Simulation summary

formula; space group; system; theory; remark; result
tetragonal Ir₂CoAl₃; P4/mmm, #123; -; DFT (PBEsol); -; volume 12.7 Å³/atom
trigonal SrTlO₆I; P312, #149; -; HSEsol; -; calculated band gap 3.26 eV
Hg8SeTe7; Pmm2; +2.4% biaxial strain in the (001) plane; r2SCAN meta-GGA; -; "energy relative to the unstrained cell 3.960 meV/atom; mean in-plane stress, positive in tension 0.788 GPa"
SiO2; I41/amd; +1% uniaxial strain along [100], other dimensions held; BKS (force field); -; "energy relative to the unstrained cell 1.121 meV/atom; uniaxial stress, positive in tension 1.755 GPa"
hexagonal Mo₂Co₃Si; P6₃/mmc, #194; lattice fixed to that of Mn₂Co₃Si; DFT (PBEsol); doubtful: two programs disagree under PBEsol; density of states within about 0.4 eV of the Fermi level 1.096 states/eV per atom
monoclinic MnS₆F₂; C2/m, #12; (010) biaxial strain, ε = -1.2%; PBEsol+DMFT; -; "largest lasting moment of a d shell in the paramagnet 4.884 μB; largest instantaneous moment of a d shell 4.895 μB"
TiV2Mo; Fm-3m; -; DFT (PBEsol); -; lowest optical phonon at the zone centre (negative if imaginary) 163.3 cm⁻¹
monoclinic Mo₄WAl; C2/m, #12; (001) biaxial strain, ε = +2%; HSE06 hybrid DFT; -; calculated band gap 0.00 eV